DFT results

α-quartz silica, C-Ge pair (C_O–Ge_Si), charge -1, spin 1/2, about C1 symmetry, nucleus: O with 1 Si at 1.59 Å and 1 Ge at 1.78 Å, 3.01 Å from the atom with the most spin | r2SCAN on HSE06 geometries | oxygen-17 quadrupole coupling constant (QCC) -5.47 MHz | local spin population from Voronoi analysis 0.022 electrons
monoclinic hafnia, Al replacing Hf (Al_Hf), charge +1, spin 1, about C1 symmetry, nucleus: O with 3 Hf at 2.03 to 2.18 Å, 2.71 Å from the atom with the most spin | DD-PBE0 on HSE06 geometries (remark: a lower, rearranged state exists; the sign means little, as η is near 1) | oxygen-17 quadrupole coupling constant (QCC) 1.27 MHz